{"compound": "(100) rutile vanadium(IV) oxide surface", "system": "thickness t = 11.3 Å", "method": "r2SCAN+rVV10", "magnetization M [μB per atom]": 0.33}